1. gaseous HfF4(OH2), name: aquatetrafluorohafnium: binary-encounter-Bethe (BEB) theory on Hartree-Fock orbitals with an ωB97M-V threshold (remark: not checked against measurements; its ionization threshold is unsure; Hartree-Fock's electronic state may differ from DFT's) maximum of the total ionization cross section σ_ion(E) for electron collisions 8.97 Å², peak position of the electron-impact ionization cross section 118 eV
2. bare Ru(0001), surface Ru atom (bonded to 9 Ru, and to Si of the adsorbate; level with the adsorbate-free surface's top heavy atom) beside reacted SiH3 (split into SiH (on Ru) and 2 × H (on Ru)), coverage 0.99 per nm²: PBEsol ΔSCF on r²SCAN+rVV10 geometries (remark: its lab check passed, but had no case like this; other products may be lower) Ru 3d5/2 core-level binding energy (CLBE, Fermi-level reference, aligned to one measured peak) 279.59 eV, Ru 3d5/2 binding energy shift relative to the substrate peak -0.40 eV